First-principles data

formula & symmetry & functional & result \\
\hline
FrCuGaF6 & Imma & DFT-r2SCAN & field gradient Vzz (Fr) 8.75 ×10²¹ V/m²; field gradient's asymmetry (Fr) 0.18; field gradient Vzz (Cu) 28.0 ×10²¹ V/m²; field gradient's asymmetry (Cu) 0.00; quadrupole coupling size (Cu) 149 MHz; highest NQR line (Cu) 74.5 MHz \\
MgPdSn3 & C2/m & DFT-r2SCAN & field gradient Vzz (Mg) 2.02 ×10²¹ V/m²; field gradient's asymmetry (Mg) 0.49; quadrupole coupling size (Mg) 9.71 MHz; highest NQR line (Mg) 2.79 MHz; field gradient Vzz (Pd) 1.99 ×10²¹ V/m²; field gradient's asymmetry (Pd) 0.16 \\
Nb2MoCu & P4/mmm & DFT-r2SCAN & field gradient Vzz (Nb) 4.46 ×10²¹ V/m²; field gradient's asymmetry (Nb) 0.00; quadrupole coupling size (Nb) 34.5 MHz; highest NQR line (Nb) 5.75 MHz; field gradient Vzz (Mo) 1.56 ×10²¹ V/m²; field gradient's asymmetry (Mo) 0.00 \\
Ti3Fe3N & Fd-3m & DFT-r2SCAN & field gradient Vzz (Ti) -2.47 ×10²¹ V/m²; field gradient's asymmetry (Ti) 0.50; quadrupole coupling size (Ti) 14.7 MHz; highest NQR line (Ti) 3.07 MHz; field gradient Vzz (N) -0.16 ×10²¹ V/m²; field gradient's asymmetry (N) 0.00 \\
LaMgSn & Pnma & DFT-r2SCAN & field gradient Vzz (La) 4.61 ×10²¹ V/m²; field gradient's asymmetry (La) 0.67; quadrupole coupling size (La) 22.9 MHz; highest NQR line (La) 4.68 MHz; field gradient Vzz (Mg) 0.51 ×10²¹ V/m²; field gradient's asymmetry (Mg) 0.75 \\
V2Ru5SiB2 & P4/mbm & DFT-r2SCAN & field gradient Vzz (V) 3.56 ×10²¹ V/m²; field gradient's asymmetry (V) 0.52; quadrupole coupling size (V) 4.48 MHz; highest NQR line (V) 0.933 MHz; field gradient Vzz (Si) 2.48 ×10²¹ V/m²; field gradient's asymmetry (Si) 0.00 \\
Rb3Y3HfSe8 & R-3m & r2SCAN+rVV10 & field gradient Vzz (Hf) 0.59 ×10²¹ V/m²; field gradient's asymmetry (Hf) 0.00; quadrupole coupling size (Hf) 48.5 MHz; highest NQR line (Hf) 10.4 MHz \\
Ca3Rh & P6_3/m & DFT-r2SCAN & field gradient Vzz (Ca) 1.96 ×10²¹ V/m²; field gradient's asymmetry (Ca) 0.22; quadrupole coupling size (Ca) 1.93 MHz; highest NQR line (Ca) 0.412 MHz; field gradient Vzz (Rh) 2.83 ×10²¹ V/m²; field gradient's asymmetry (Rh) 0.00 \\